{"formula": "La2N5W2", "sg": "#123", "xc": "DFT (r2SCAN)", "interband ε2 (0.5 eV)": 13, "interband ε2 (0.75 eV)": 16, "interband ε2 (1 eV)": 16, "interband ε2 (1.25 eV)": 12, "interband ε2 (1.5 eV)": 14, "interband ε2 (2 eV)": 9.7}
{"formula": "Ca2Pd3Sb4Ti", "sg": "#115", "xc": "DFT (r2SCAN)", "states at Fermi level with spin-orbit coupling [per eV per atom]": 0.28}
{"formula": "Co2ZnZr", "sg": "#123", "xc": "DFT (r2SCAN)", "nearest neighbours (Co–Zn) [Å]": 2.62, "nearest neighbours (Zr–Co) [Å]": 2.62}
{"formula": "C22H28Ag2N4O10S2", "sg": "#2", "xc": "r2SCAN+rVV10", "calculated band gap [eV]": 2.12}